First-principles data

Within DFT (r2SCAN), Y3Fe6Al2 (Im-3m) is found to have a Drude plasma frequency of 2.01 eV, an RMS Fermi velocity of 2.06 ×10⁵ m/s, a figure of merit ρ_0λ of 33.0 ×10⁻¹⁶ Ω m² and a spin polarisation of the current of 56 %.

KVOF3 (Pnma) was studied in r2SCAN+U, where its per-atom electron population of the occupied F(2p) states equals 5.6 and its occupied F 2p band center relative to the valence band maximum equals -4.51 eV.

Mo(PO4)F (C2/m, #12) was studied in r2SCAN+U, where its electron density-of-states effective mass equals 9.4 m_0, its conduction band effective density of states N_c at 300 K equals 7.3e+20 per cm³, its energy separation to the next conduction band of the same spin equals 1.09 eV, its effective mass of a hole (m*_h) equals 3.5 m_0, its hole DOS effective mass equals 7.4 m_0 and its effective density of states in the valence band at 300 K equals 5e+20 per cm³.

Within DFT (r2SCAN), Ca3RhC4 (C2/m, #12) is found to have a Bader partial charge averaged over Ca sites of 1.44 e, a Bader partial charge averaged over Rh sites of -0.69 e and a Bader partial charge averaged over C sites of -0.91 e.